Simulation summary

Task: estimate the HSE06 result for VPd3 (Pm-3m) (remark: doubtful).
Answer: highest zone-centre vibration of the computed cell 237.5 cm⁻¹

Task: estimate the PBEsol result for PbBi2SnO6 (R3) (remark: doubtful: the cell is unstable against strain in DFT).
Answer: elastic constant C11 140.5 GPa, elastic constant C12 130.6 GPa, elastic constant C13 62.33 GPa, elastic constant C33 70.11 GPa and elastic constant C44 23.59 GPa

Q: What does r2SCAN give for TiNbMoAl (P4mm) (strained +3.6% in shear between [001] and [110]) (remark: without LO-TO splitting)?
A: The top optical phonon is 322 cm⁻¹.

Task: estimate the SevenNet-0 (machine-learned potential) result for Heusler Co2FeSn.
Answer: lowest optical phonon at the zone centre (negative if imaginary) 120.6 cm⁻¹

Task: estimate the PET-OMat-S (machine-learned potential) result for Ti3Ni2Ga (P4/mmm).
Answer: volume 14.3 Å³ per atom

Task: estimate the MACE-MPA-0 (machine-learned potential) result for HfSn3S5Se3 (R3m).
Answer: energy of formation -0.63 eV per atom

Task: estimate the r2SCAN result for CaRuIrSi2 (I-4m2).
Answer: resistivity times mean free path, ρλ (along c) 11.10 10⁻¹⁶ Ω m²

Task: estimate the PBEsol result for CsKNa2Se2 (P4mm).
Answer: mean electron mass 0.24 electron masses